1. ZrRh2Zn (Fm-3m): rev-vdW-DF2 electronic DOS in a window of about ±0.2 eV centered on the Fermi energy 0.246 states/eV per atom, average Fermi velocity 4.649 10⁵ m/s
2. LaCa2Se3 (#71): PET-OMAD-S (machine-learned potential) (remark: without LO-TO splitting) highest Γ-point phonon frequency 188 cm⁻¹
3. HgCd3S2Se2 (#160), +3.38% shear, axes [0001] and [11-20]: HSE06 (remark: without LO-TO splitting) highest Γ-point phonon frequency 283 cm⁻¹
4. NaLi2YAs2 (P-3m1): LDA enthalpy of formation -0.98 eV atom⁻¹